Computed values

r2SCAN predicts that marcasite-type FeSe2 (space group Pnnm) (at 6 GPa) has a calculated band-gap energy of 0.81 eV. In experiments on FeSe2 (orthorhombic, Pnnm) at ambient pressure, the band gap is 1.0 eV.